At the HSE06+D3 level, a nanosheet of BSe (boron monoselenide) (two layers, turned 180°, Se over a hollow) (remark: doubtful: two programs disagree under rVV10) shows an interlayer separation d (center to center) of 7.388 Å.